Simulation summary

According to r²SCAN + spin-orbit coupling, electrons in the conduction band of Ca5Sb3F [I4/mcm] (remark: The undoped crystal's own electrons and holes change the coefficient by 10 μV/K or more up to 10¹⁸ per cm³ at 600 K and up to 10¹⁹ at 900 K, and the second set's often at heavier doping and lower temperature too. Those values hang on the gap, and on giving electrons and holes the same relaxation time. r2SCAN usually makes a gap too narrow. HSE06 gives these bands a gap of 0.81 eV) has a Seebeck coefficient (1e+18 cm⁻³ doping, 300 K) of -525 uV/K, a Seebeck coefficient (1e+19 cm⁻³ doping, 300 K) of -328 uV/K, a Seebeck coefficient (1e+20 cm⁻³ doping, 300 K) of -150 uV/K and a Seebeck coefficient (1e+21 cm⁻³ doping, 300 K) of -43 uV/K. According to r²SCAN + spin-orbit coupling, electrons in the conduction band of post-perovskite CaSnO3 has a Seebeck coefficient (1e+18 cm⁻³ doping, 300 K) of -360 uV/K, a Seebeck coefficient (1e+19 cm⁻³ doping, 300 K) of -174 uV/K and a Seebeck coefficient (1e+20 cm⁻³ doping, 300 K) of -51 uV/K. At the r²SCAN + spin-orbit coupling level, holes in TiRhAs [Pnma] (remark: The undoped crystal's own electrons and holes change the coefficient by 10 μV/K or more up to 10²¹ per cm³ at 300 K, up to 10²¹ at 600 K and up to 10²¹ at 900 K, and the second set's often at heavier doping and lower temperature too. Those values hang on the overlap, and on giving electrons and holes the same relaxation time. r2SCAN can close a real gap. HSE06 gives these bands no gap) shows a Seebeck coefficient (1e+18 cm⁻³ doping, 300 K) of 25 uV/K, a Seebeck coefficient (1e+19 cm⁻³ doping, 300 K) of 26 uV/K, a Seebeck coefficient (1e+20 cm⁻³ doping, 300 K) of 40 uV/K and a Seebeck coefficient (1e+21 cm⁻³ doping, 300 K) of 62 uV/K. At the HSE06 + spin-orbit coupling level, electrons in the conduction band of tetragonal CsPb2Cl5 shows a Seebeck coefficient (1e+18 cm⁻³ doping, 300 K) of -547 uV/K, a Seebeck coefficient (1e+19 cm⁻³ doping, 300 K) of -349 uV/K, a Seebeck coefficient (1e+20 cm⁻³ doping, 300 K) of -161 uV/K and a Seebeck coefficient (1e+21 cm⁻³ doping, 300 K) of -68 uV/K. At the HSE06 + spin-orbit coupling level, hole-type charge carriers in InGaO3 [R-3] shows a Seebeck coefficient (1e+18 cm⁻³ doping, 300 K) of 766 uV/K, a Seebeck coefficient (1e+19 cm⁻³ doping, 300 K) of 568 uV/K, a Seebeck coefficient (1e+20 cm⁻³ doping, 300 K) of 370 uV/K and a Seebeck coefficient (1e+21 cm⁻³ doping, 300 K) of 177 uV/K. According to r²SCAN + spin-orbit coupling, hole-type charge carriers in CaTa2O6 [C2/m] has a Seebeck coefficient (1e+18 cm⁻³ doping, 300 K) of 638 uV/K, a Seebeck coefficient (1e+19 cm⁻³ doping, 300 K) of 441 uV/K, a Seebeck coefficient (1e+20 cm⁻³ doping, 300 K) of 252 uV/K and a Seebeck coefficient (1e+21 cm⁻³ doping, 300 K) of 117 uV/K. According to r²SCAN + spin-orbit coupling, holes in CaCu2S2 [P-3m1] has a Seebeck coefficient (1e+18 cm⁻³ doping, 300 K) of 550 uV/K, a Seebeck coefficient (1e+19 cm⁻³ doping, 300 K) of 355 uV/K, a Seebeck coefficient (1e+20 cm⁻³ doping, 300 K) of 182 uV/K and a Seebeck coefficient (1e+21 cm⁻³ doping, 300 K) of 80 uV/K. According to r²SCAN + spin-orbit coupling, holes in MoO3 [P4/nmm] (remark: The undoped crystal's own electrons and holes change the coefficient by 10 μV/K or more up to 10²⁰ per cm³ at 300 K, up to 10²⁰ at 600 K and up to 10²¹ at 900 K, and the second set's often at heavier doping and lower temperature too. Those values, of which some even have their sign reversed, hang on the gap, and on giving electrons and holes the same relaxation time. r2SCAN usually makes a gap too narrow. HSE06 gives these bands a gap of 0.82 eV) has a Seebeck coefficient (1e+18 cm⁻³ doping, 300 K) of -185 uV/K, a Seebeck coefficient (1e+19 cm⁻³ doping, 300 K) of -108 uV/K, a Seebeck coefficient (1e+20 cm⁻³ doping, 300 K) of 219 uV/K and a Seebeck coefficient (1e+21 cm⁻³ doping, 300 K) of 73 uV/K. According to HSE06 + spin-orbit coupling, electrons in BeCdSn2As4 [I-42m] has a Seebeck coefficient (1e+18 cm⁻³ doping, 300 K) of -325 uV/K, a Seebeck coefficient (1e+19 cm⁻³ doping, 300 K) of -146 uV/K and a Seebeck coefficient (1e+20 cm⁻³ doping, 300 K) of -43 uV/K. At the r²SCAN + spin-orbit coupling level, electrons in Cs2LiPO4 [Cmc21] shows a Seebeck coefficient (1e+18 cm⁻³ doping, 300 K) of -390 uV/K, a Seebeck coefficient (1e+19 cm⁻³ doping, 300 K) of -200 uV/K and a Seebeck coefficient (1e+20 cm⁻³ doping, 300 K) of -62 uV/K. According to HSE06 + spin-orbit coupling, electrons in the conduction band of full-Heusler YPd2Sb has a Seebeck coefficient (1e+18 cm⁻³ doping, 300 K) of -7 uV/K, a Seebeck coefficient (1e+19 cm⁻³ doping, 300 K) of -7 uV/K, a Seebeck coefficient (1e+20 cm⁻³ doping, 300 K) of -7 uV/K and a Seebeck coefficient (1e+21 cm⁻³ doping, 300 K) of -7 uV/K. At the HSE06 + spin-orbit coupling level, holes in BaAg2SiSeS3 [P1] shows a Seebeck coefficient (1e+18 cm⁻³ doping, 300 K) of 386 uV/K, a Seebeck coefficient (1e+19 cm⁻³ doping, 300 K) of 198 uV/K and a Seebeck coefficient (1e+20 cm⁻³ doping, 300 K) of 62 uV/K.